Computed values

| compound | system | theory | remark | result | experiment |
|---|---|---|---|---|---|
| zinc-blende ZnSe | using the r²SCAN-relaxed structure | GGA-PBEsol | on the structure from r²SCAN, of the electrons alone, at long wavelengths | index of refraction (n) 2.74; birefringence magnitude 0.000 | refractive index = 2.4 (infrared) |
| CsCl-type YCu | - | r²SCAN | - | cohesive energy per atom 4.23 eV per atom | - |
| Ti2SnC MAX phase | - | r2SCAN, corrected for spin-orbit coupling | - | ΔHf -0.80 eV per atom | - |
| MnSiO3 clinopyroxene | - | revTPSS | - | ΔHf -2.25 eV per atom | MnSiO3 (P-1): formation enthalpy = -315.7 kcal/mol (298 K, crystalline) |